Computed values

Q: What does HSE06 give for Ga2ZnGeO6 (space group No. 146)?
A: The E_f is -1.8 eV atom⁻¹.

Q: What does r2SCAN give for Sr2Ca2Mg2As3P (space group Cm)?
A: The E_f is -1.3 eV atom⁻¹.

Task: estimate the HSE06 result for Mg2Be4S3Se3 (space group No. 156).
Answer: E_f -1.1 eV atom⁻¹

Task: estimate the r²SCAN+rVV10 result for TaZnAl2 (space group No. 119).
Answer: E_f -0.2 eV atom⁻¹

Q: What does r2SCAN give for LuSbTe (space group I4/mmm)?
A: The E_f is -1.1 eV atom⁻¹.

Task: estimate the r2SCAN result for LaRu2B2 (space group No. 70).
Answer: E_f -0.6 eV atom⁻¹

Task: estimate the r2SCAN result for AgGeNS (space group No. 15).
Answer: E_f 0.1 eV atom⁻¹

Task: estimate the HSE06 result for Ca3Si5 (space group No. 189).
Answer: E_f -0.4 eV atom⁻¹

Task: estimate the SOGGA result for magnesium gallium selenide (space group No. 111).
Answer: E_f -0.7 eV atom⁻¹

Task: estimate the PET-OMat-S (machine-learned potential) result for Zn3CdSSe2Te (space group No. 1).
Answer: E_f -0.6 eV atom⁻¹

Task: estimate the SCAN+rVV10 result for InGaAl2AsPSb2 (space group No. 1).
Answer: E_f -0.3 eV atom⁻¹

Task: estimate the HSE06 result for Cs2S (space group Fm-3m).
Answer: E_f -1.1 eV atom⁻¹
When Cs2S (Pnma) is measured, the formation enthalpy is -339 kJ/mol (298 K).

Q: What does SevenNet-l3i5 (machine-learned potential) give for CdZnPb2Sb4 (space group No. 82)?
A: The E_f is 0.0 eV atom⁻¹.

Task: estimate the MACE-MPA-0 (machine-learned potential) result for Zn4Hf3SnO12 (space group No. 2).
Answer: E_f -2.5 eV atom⁻¹

Task: estimate the r2SCAN result for Y2Sc3In2N7 (space group R3m).
Answer: E_f -1.4 eV atom⁻¹

Task: estimate the MACE-MPA-0 (machine-learned potential) result for CaGe2Ir2 (space group No. 139).
Answer: E_f -0.5 eV atom⁻¹

Task: estimate the r2SCAN result for NbV4Ge (space group Cmmm).
Answer: E_f -0.2 eV atom⁻¹

Task: estimate the r2SCAN result for double perovskite LiLa2RuO6 (remark: not the ground state).
Answer: E_f -2.7 eV atom⁻¹

Q: What does LDA give for BaZnSiGe2 (space group No. 107)?
A: The E_f is -0.3 eV atom⁻¹.

Task: estimate the PBEsol result for rubidium hexafluorotungstate(V) (space group No. 148) (remark: doubtful: the cells may be in different spin or electronic states, so their differences needn't come from the stated change).
Answer: E_f -2.7 eV atom⁻¹
When RbWF6 (phase not stated) is measured, the formation enthalpy is -2236 kJ/mol (single crystal).

Task: estimate the r2SCAN result for Sn2Ge7CSi2 (space group No. 1).
Answer: E_f 0.2 eV atom⁻¹

Q: What does r2SCAN give for BeAg2SnSe4 (space group No. 121)?
A: The E_f is -0.4 eV atom⁻¹.

Task: estimate the LAK result for Rb2SnCl6 (space group P-3m1) (remark: doubtful: it includes the strain energy of another functional's geometry).
Answer: E_f -1.8 eV atom⁻¹
Experimentally, Rb2SnCl6 (Fm-3m) has a formation enthalpy of -1529 kJ/mol (single crystal, 298 K).

Q: What does HSE06 give for Ca8Cd3Ag (space group No. 89)?
A: The E_f is -0.2 eV atom⁻¹.

Task: estimate the SCAN+rVV10 result for Ga2SnPbSe2 (space group No. 160) (remark: doubtful: the cells may differ in a second way, such as a distortion that only some of them made, so their differences needn't come from the stated change).
Answer: E_f -0.2 eV atom⁻¹

Q: What does r2SCAN give for Y4Te3SeS3 (space group No. 5)?
A: The E_f is -2.0 eV atom⁻¹.

Q: What does r2SCAN give for Cd2Zn2S3Te (space group No. 156)?
A: The E_f is -0.7 eV atom⁻¹.

Task: estimate the TM result for HfNb3Sn2 (space group No. 38).
Answer: E_f -0.3 eV atom⁻¹

Q: What does PBEsol give for AgPtCu (space group No. 129)?
A: The E_f is 0.0 eV atom⁻¹.

Q: What does rMS-RPBEl give for Cd3ZnO4 (space group No. 160) (remark: doubtful: it includes the strain energy of another functional's geometry)?
A: The E_f is -0.9 eV atom⁻¹.

Task: estimate the OFR2 result for TiRu2Al3 (space group No. 123).
Answer: E_f -0.6 eV atom⁻¹

Q: What does MACE-MPA-0 (machine-learned potential) give for CaBiPO6 (space group P312)?
A: The E_f is -1.9 eV atom⁻¹.